Computed values

| Compound | Case | Functional | Remark | ¹⁷⁷Hf Fermi contact hyperfine interaction [MHz] | ¹⁷⁷Hf anisotropic hyperfine parameter b (A∥ = a + 2b) [MHz] |
|---|---|---|---|---|---|
| m-HfO2 | F_{i}-Nb_{Hf} associate, charge +1, spin 1/2, about C1 symmetry, nucleus: Hf with 7 O at 2.06 to 2.22 Å, 2.18 Å from the atom with the most spin | hybrid DFT (HSE06) | the isotropic part lacks core polarization | -16.7 | -0.72 |